* (100) ZnSrAsF surface in P4/nmm, #129, 6.1 Å film: HSE06 ionisation energy 3.88 eV
* MoSSe in R3m, #160, isolated sheet, 2 layers: optB88-vdW (remark: doubtful) ionisation energy 4.80 eV
* (100) Zn2AgBO4 surface in I-42m, #121, 4.7 Å film: HSE06 ionisation energy 7.17 eV
* (001) α-Cu2BaS2 surface, 20.4 Å film: LDA ionisation energy 2.81 eV
* TlCaBr3, Na atom occupying a Ca lattice site in a sheet, 1 in 6: HISS (remark: doubtful) ionisation energy 6.89 eV
* (100) silver copper sulfide surface in Pnma, #62, 7.9 Å film: r²SCAN ionisation energy 3.46 eV
* (100) BiIrS surface in Pca21, #29, 6.1 Å film: HSE06 ionisation energy 4.81 eV
* (100) Cr2ReO6 surface in P42/mnm, #136, 9.0 Å film: HSE06 ionisation energy 6.72 eV
* (110) ordered PbS0.5Se0.5 surface in P4/nmm, #129, 12.3 Å film: HSE06 ionisation energy 4.77 eV
* Ba2TiSe4 in I4/mmm, (100) surface, 12.3 Å film: r²SCAN (remark: doubtful: the cell's symmetry or starting geometry may have kept it from a lower structure) ionisation energy 4.40 eV
* (100) ordered In0.4Al0.6P0.4As0.6 surface in Imm2, #44, 4.1 Å film: TASK ionisation energy 5.45 eV
* SrO4Cl2 in Ccce, #68, isolated sheet, 1 layer: HSE06+D3 ionisation energy 5.72 eV
* MnTeMoO6, Cl atom occupying an O lattice site (3-fold site) in a sheet, 1 in 24: PBEsol (remark: not the ground state; doubtful) ionisation energy 5.10 eV
* Mg2PbS3 in P-3m1, (11-20) surface, 9.5 Å film: r2SCAN+D3(BJ) ionisation energy 4.66 eV
* Pb2SnS3 in Imm2, (010) surface, 8.8 Å film: sX-LDA ionisation energy 4.06 eV
* (110) Ga2GeTe surface in I-42d, #122, 12.6 Å film: WC ionisation energy 4.53 eV
* (001) MoRb2O2S2 surface in C2/c, #15, 8.4 Å film: r2SCAN+SOC ionisation energy 5.93 eV
* (11-20) ordered Cd0.2Hg0.4Zn0.4Se surface in R3m, #160, 4.2 Å film: HISS ionisation energy 6.45 eV
* (100) HgCd5Te6 surface in C2, #5, 13.8 Å film: HSE06 ionisation energy 5.62 eV
* (0001) ordered Sn0.5Ge0.5 surface in P63/mmc, #194, 7.1 Å film, hydrogen-capped: r2SCAN+D3(BJ) ionisation energy 4.67 eV
* (11-20) ordered Sn0.2Ge0.8S0.4Te0.6 surface in R3m, #160, 6.1 Å film: LDA ionisation energy 5.19 eV
* SnCdSb2, (110) slab, about 14 Å thick, with P for the outermost Sb: HSE06 ionisation energy 4.97 eV
* Al3As2Sb in P63mc, (10-10) surface, 7.1 Å film: r²SCAN ionisation energy 5.02 eV
* (11-20) BeCs4P2 surface in R-3m, #166, 9.0 Å film: r2SCAN+SOC ionisation energy 2.27 eV
* (11-20) AuAgBa2As2 surface in P-6m2, #187, 9.1 Å film: v2-sregTM ionisation energy 3.43 eV
* (110) InBN2 surface in I-42d, #122, 4.8 Å film: MGGAC ionisation energy 4.84 eV
* (110) CrCs4Te4 surface in I-42m, #121, 5.3 Å film: PBEsol ionisation energy 3.34 eV
* (11-20) AuSrAs surface in P-6m2, #187, 4.4 Å film: MS-B86bl ionisation energy 2.96 eV
* ordered In0.25Ga0.75Se0.75S0.25, Zn atom occupying a Ga lattice site (next to 1 In, 1 S and 2 Se) in a sheet, 1 in 12: PBEsol (remark: doubtful) ionisation energy 5.60 eV
* (10-10) wurtzite indium(III) nitride surface, 12.3 Å film: r²SCAN ionisation energy 5.22 eV
* BaCaHgBi2 in Cmc21, (010) surface, 9.3 Å film: MS-PBEl ionisation energy 2.06 eV
* (100) BaLi2As2 surface in I4/mmm, #139, 9.0 Å film: TM ionisation energy 2.88 eV